HSE12s predicts that MnGaAl2 in I4/mmm (remark: doubtful) has a volume of 17 Å³ per atom. PET-OMat-S (machine-learned potential) gives Ba₃CaSe₄ in P4/mmm a volume of 35 Å³ per atom.